{"formula": "Mo1 N1 Ti1", "sg": "I-4m2, #119", "case": "-0.8% biaxial strain in the (001) plane", "xc": "PET-OMat-S (machine-learned potential)", "mean atomic volume [Å³ per atom]": 12.3}
{"formula": "Bi2Fe2Co2O9", "sg": "P21/c", "xc": "PBE+U", "mean atomic volume [Å³ per atom]": 13.9}